First-principles data

Q: What does MACE-MPA-0+D3(BJ) (machine-learned potential) give for a neutral Se-site vacancy (VSe) in Hf2S3Se (P3m1) (24-atom cell, from the pure elements)?
A: The defect formation energy is 3.1 eV.

Task: estimate the PW91 result for neutral H in an interstitial position (H_i) in ZnCdSe2 (P-4m2) (32-atom cell, from the pure elements) (remark: doubtful: it includes the strain energy of another functional's geometry).
Answer: defect formation energy 2.6 eV

Task: estimate the GGA-PBEsol result for a neutral Zn-on-Mg antisite (site 2 of 2) in Mg2Zn3S5 (Cm) (30-atom cell, from the pure elements).
Answer: defect formation energy 1.2 eV

Q: What does GGA-PBEsol give for a neutral O vacancy (4-fold site) in Hf2ZrTiO8 (I-42m) (24-atom cell, from the pure elements)?
A: The defect formation energy is 5.7 eV.

Task: estimate the GGA-PBEsol result for a neutral P interstitial in Al4PAs3 (Amm2) (64-atom cell, from the pure elements).
Answer: defect formation energy 2.7 eV

Task: estimate the r²SCAN result for a neutral Cu-site vacancy (VCu) in CrCuS2 (R3m) (28-atom cell, from the pure elements).
Answer: defect formation energy 0.4 eV

Q: What does r²SCAN give for a neutral O-site vacancy (VO) (site 3 of 4) in SnNa4O4 (P-1) (36-atom cell, from the pure elements) (remark: doubtful: it includes the strain energy of another functional's geometry)?
A: The defect formation energy is 3.4 eV.

Task: estimate the MACE-MPA-0 (machine-learned potential) result for a neutral O-site vacancy (VO) (next to 2 Zr) in ZrHfO4 (P-4m2) (under -1% of biaxial strain in the (001) plane, 24-atom cell, from the pure elements).
Answer: defect formation energy 5.5 eV

Task: estimate the PBE+D3(BJ) result for a neutral O-site vacancy (VO) in Cu2CaSrO4 (P4/mmm) (32-atom cell, from the pure elements) (remark: doubtful: it includes the strain energy of another functional's geometry).
Answer: defect formation energy 2.6 eV

Task: estimate the PBEsol+D3 result for a neutral Zn-site vacancy (VZn) in ZnHgCd2Se4 (P3m1) (32-atom cell, from the pure elements) (remark: doubtful: it includes the strain energy of another functional's geometry).
Answer: defect formation energy 3.0 eV

Task: estimate the LDA result for a neutral Sr vacancy in SrSi2 (P4132) (24-atom cell, Sr-rich) (remark: doubtful: it includes the strain energy of another functional's geometry).
Answer: defect formation energy 3.0 eV

Task: estimate the GGA-PBE result for neutral H in an interstitial position (H_i) in SnSi7C8 (F-43m) (32-atom cell, from the pure elements) (remark: doubtful: it includes the strain energy of another functional's geometry).
Answer: defect formation energy 2.8 eV

Task: estimate the MACE-MPA-0 (machine-learned potential) result for a neutral N-site vacancy (VN) in TiN (I4/mmm) (under -4.5% of biaxial strain in the (001) plane, 32-atom cell, N-rich).
Answer: defect formation energy 2.3 eV

Q: What does rVV10 give for a neutral S-site vacancy (VS) (site 4 of 4) in WMo3S8 (Imm2) (24-atom cell, from the pure elements)?
A: The defect formation energy is 3.2 eV.

Q: What does LDA give for a neutral Si-on-Pd antisite (SiPd) (site 1 of 2) in Pd2CoRuSi8 (P2/m) (24-atom cell, from the pure elements)?
A: The defect formation energy is 2.0 eV.

Q: What does PET-OMAD-S (machine-learned potential) give for a neutral As vacancy in SrNi2As2 (I4/mmm) (25-atom cell, from the pure elements)?
A: The defect formation energy is 2.1 eV.

Q: What does PET-MAD-S 1.6 (machine-learned potential) give for a neutral vanadium-on-Ta antisite in VTa2C3 (P-3m1) (24-atom cell, from the pure elements)?
A: The defect formation energy is 0.4 eV.

Q: What does GGA-PBEsol give for a neutral O vacancy (site 1 of 3) in SiO2 (Ima2) (36-atom cell, O-rich)?
A: The defect formation energy is 5.2 eV.

Q: What does GGA-PBE give for a neutral In vacancy in Cu2InAlO4 (P-3m1) (32-atom cell, from the pure elements) (remark: doubtful: it includes the strain energy of another functional's geometry)?
A: The defect formation energy is 4.6 eV.

Task: estimate the GGA-PBEsol result for a neutral O-site vacancy (VO) (next to 1 Nb and 1 Ti) in TiNbSr2O6 (P4/mmm) (30-atom cell, from the pure elements).
Answer: defect formation energy 6.3 eV

Task: estimate the r²SCAN result for a neutral Mg-on-Zn antisite (site 1 of 4) in Mg3Zn5O8 (Cm) (32-atom cell, from the pure elements).
Answer: defect formation energy -2.5 eV

Q: What does LDA give for a neutral O-site vacancy (VO) (3-fold site) in monoclinic HfO2 (P21/c) (24-atom cell, Hf-rich)?
A: The defect formation energy is 1.2 eV.

Task: estimate the r²SCAN result for neutral Li in an interstitial position (Li_i) in AlGa5As6 (Pm) (24-atom cell, from the pure elements) (remark: doubtful).
Answer: defect formation energy 0.4 eV

Task: estimate the rev-vdW-DF2 result for a neutral Te-site vacancy (VTe) (site 6 of 7) in W4SeTe7 (Pm) (24-atom cell, from the pure elements).
Answer: defect formation energy 2.7 eV

Q: What does AM05 give for a neutral Sn-site vacancy (VSn) (site 3 of 4) in Sn4GeSi7 (Pm) (24-atom cell, from the pure elements) (remark: doubtful: it includes the strain energy of another functional's geometry)?
A: The defect formation energy is 2.4 eV.

Q: What does MACE-MPA-0 (machine-learned potential) give for a neutral Si-site vacancy (VSi) in epsilon-CoSi (32-atom cell, Si-rich)?
A: The defect formation energy is 1.9 eV.

Q: What does r²SCAN give for a neutral Ge-on-C antisite in Ge3C (P63mc) (32-atom cell, C-rich)?
A: The defect formation energy is -2.2 eV.

Task: estimate the PET-OMat-S (machine-learned potential) result for a neutral Y vacancy (site 3 of 3) in Y6InAlN8 (C2/m) (32-atom cell, from the pure elements).
Answer: defect formation energy 7.9 eV

Q: What does rVV10 give for a neutral W-on-Se antisite in 2H-WSe2 (P63/mmc) (24-atom cell, W-rich)?
A: The defect formation energy is 4.8 eV.

Task: estimate the WC result for a neutral O-site vacancy (VO) in paratellurite (TeO2) (24-atom cell, Te-rich) (remark: doubtful: it includes the strain energy of another functional's geometry).
Answer: defect formation energy 1.1 eV

Task: estimate the PET-OMAD-S (machine-learned potential) result for a neutral Ga-on-Hf antisite in Hf2Ga (I4/mcm) (24-atom cell, Hf-rich).
Answer: defect formation energy 2.1 eV

Task: estimate the GGA-PBEsol result for a neutral Se vacancy (site 1 of 2) in NaPt2Se3 (P63mc) (24-atom cell, from the pure elements).
Answer: defect formation energy 2.7 eV